Simulation summary

hexagonal La2O3 (P-3m1), B on La's site
functional: r2SCAN with HSE06 band edges
remark: r2SCAN misplaces the host's 4f levels; the host's gap may be too narrow; the carriers probably lie mostly on the host's atoms
transition level ε(0/-1) measured from the VBM: 4.68 eV
transition level ε(0/-1) measured down from the CBM: 0.60 eV